Crystal	Functional	Remark	Result
single adsorbed W atom on W(110) surface-alloyed with Bi to 25% of the top layer	r2SCAN+rVV10	the adatom is metastable, as it's lower once it enters or rearranges the surface; the added element's arrangement is assumed	d_min(adatom–W) at the lowest-energy adsorption site 2.46 angstrom; Δz from the clean surface's topmost atom, at the most stable binding site 0.70 angstrom; Bader charge at the preferred adsorption site -0.21 e; absolute Hirshfeld spin moment of the adatom at its most stable site 0.00 μB
a single Cu adatom on bare tetragonal W2N(001), of the β-Mo2N type	rev-vdW-DF2	the surface is metastable, as it has a lower form	d_min(adatom–W) at the lowest-energy adsorption site 2.63 angstrom; Δz from the clean surface's topmost atom, at the most stable binding site 1.31 angstrom; Bader charge at the preferred adsorption site -0.30 e; absolute Hirshfeld spin moment of the adatom at its most stable site 0.00 μB
a single W adatom on two layers of pseudomorphic W on Mo(110)	r2SCAN+rVV10	the added element's arrangement is assumed	distance to the closest W atom at the transition state for the easiest surface hop 2.39 angstrom; vertical distance above the clean surface's outermost atom at the saddle of the minimum-barrier hop 1.88 angstrom; Bader partial charge at the lowest-barrier hop's transition state -0.15 e; abs(m_s) of the adatom from Hirshfeld partitioning, saddle point of the lowest-barrier hop 0.00 μB
isolated Cu adatom on a pseudomorphic W monolayer on Ru(0001)	r2SCAN+rVV10	the added element's arrangement is assumed	d_min(adatom–W) at the lowest-energy adsorption site 2.56 angstrom; Δz from the clean surface's topmost atom, at the most stable binding site 2.03 angstrom; Bader charge at the preferred adsorption site -0.13 e; absolute Hirshfeld spin moment of the adatom at its most stable site 0.00 μB; energy in the hcp hollow less that in the fcc hollow -0.056 eV
isolated Mo adatom on a pseudomorphic W monolayer on Ta(110)	r2SCAN+rVV10	the added element's arrangement is assumed	d_min(adatom–W) at the lowest-energy adsorption site 2.43 angstrom; Δz from the clean surface's topmost atom, at the most stable binding site 1.34 angstrom; Bader charge at the preferred adsorption site -0.27 e; absolute Hirshfeld spin moment of the adatom at its most stable site 0.00 μB